First-principles data

formula; symmetry; case; theory; result
Ta5NbN6; No. 8; under uniaxial strain of -1% in the [010] direction; DFT-PBE; "maximum distance from N to its first-shell neighbors 2.181 Å; ⟨ε⊥⟩ 0.232 %"
orthorhombic ZnSiN2; No. 33; under uniaxial strain of +1.5% in the [100] direction; DFT (r2SCAN); "maximum distance from N to its first-shell neighbors 1.758 Å; ⟨ε⊥⟩ -0.350 %"
Ta2NbCN2; No. 6; +1.5% biaxial strain parallel to (100); DFT-PBE; "maximum distance from N to its first-shell neighbors 2.217 Å; out-of-plane strain ε⊥ for the (100) orientation -1.039 %"
Sc2In3GaN6; No. 8; -1.2% biaxial strain parallel to (001); DFT-PBEsol; "maximum distance from N to its first-shell neighbors 2.402 Å; out-of-plane strain ε⊥ for the (001) orientation 0.999 %"
orthorhombic MgSiN2; Pna21; -; DFT-PBEsol; maximum distance from N to its first-shell neighbors 1.763 Å
InB7N8; No. 38; P = 4 GPa; rev-vdW-DF2; "maximum distance from N to its first-shell neighbors 1.570 Å; volume change -7.768 %"
α-NaH2N; Fddd; +1.5% uniaxial strain along [001]; DFT-PBEsol; maximum distance from N to its first-shell neighbors 1.035 Å
Nb2CN; No. 12; under uniaxial strain of +3% in the [100] direction; DFT (r2SCAN); "maximum distance from N to its first-shell neighbors 2.416 Å; ⟨ε⊥⟩ -0.633 %"
HfZr2TiN4; No. 10; +3.6% biaxial strain parallel to (001); DFT (r2SCAN); "maximum distance from N to its first-shell neighbors 2.310 Å; out-of-plane strain ε⊥ for the (001) orientation -2.779 %"
AlIn3N4; Cm; -0.75% biaxial strain in the (010) plane; DFT (r2SCAN); "maximum distance from N to its first-shell neighbors 2.215 Å; out-of-plane strain ε⊥ for the (010) orientation 0.646 %"
MnSiN2; No. 33; -; DFT (r2SCAN); maximum distance from N to its first-shell neighbors 1.749 Å
NbMo3N4; P2/m; -1% uniaxial strain along [001]; DFT (r2SCAN); "maximum distance from N to its first-shell neighbors 2.195 Å; ⟨ε⊥⟩ 0.273 %"
Ta2Nb3N5; No. 12; P = 16 GPa; DFT (r2SCAN); "maximum distance from N to its first-shell neighbors 2.299 Å; volume change -4.423 %"
YInGaN3; No. 12; P = 3 GPa; DFT-PBEsol; "maximum distance from N to its first-shell neighbors 2.497 Å; volume change -1.658 %"
Hf2Ti2CN3; No. 25; -; DFT-PBE; maximum distance from N to its first-shell neighbors 2.292 Å
TaVN2; No. 38; -; DFT (r2SCAN); maximum distance from N to its first-shell neighbors 2.205 Å